First-principles data

thallium(I) metavanadate (Pbcm, #57), N dopant on an O site (N_O) (site 3 of 3), sublattice concentration 1/24 by r²SCAN => net spin moment of the cell 1 μB, largest spin moment on one atom 0.373 μB
TaNbN2 (P-6m2), (11-20) surface, 4.4 Å film by GGA-PBEsol => density of states within about 0.2 eV of the Fermi level 0.918 states/eV per atom